Computed values

- monoclinic Sc<sub>10</sub>O<sub>6</sub>Se<sub>9</sub> (C2/m, monoclinic): r²SCAN+rVV10 density 4.70 g/cm³, energy above competing phases 45 meV/atom, cohesive energy 6.04 eV/atom